First-principles data

magnesium zinc oxide (Mg2Zn5O7) (Cc, No. 9) by HSE06 hybrid DFT → formation energy -1.88 eV atom⁻¹
yttrium cobalt boride (YCo3B2) (P6/mmm, No. 191), (11-21) facet by r2SCAN meta-GGA → surface energy γ 2.36 J/m2
GeSi (P-6m2) by HSE06 hybrid DFT → theoretical band gap 0.68 eV; vs measured: Si0.5Ge0.5 (alloy, amorphous): optical gap 1.45 eV (film, hydrogenated a-Si,Ge:H, about 50 at.% Ge, glow discharge, Tauc plot)
B2Se3 (R32, No. 155), (0001) facet by r2SCAN meta-GGA → surface energy γ 0.01 J/m2